First-principles data

r2SCAN+rVV10 predicts that the reaction GeCl2(g) → GeCl2* (addition to dangling bonds; the Ge atom bridges the two sites) at two neighbouring rebonded atoms at a step's foot (bare Si and bare Si) on clean 2×1-reconstructed Si(001) surface containing rebonded SB steps (surface cell area 4.73 nm²) (remark: a structure isn't fully relaxed; the steps were kept buckled, though a level form with spins is lower in some methods) has a ZPE correction to the reaction energy, separated reactants → product of 0.06 eV.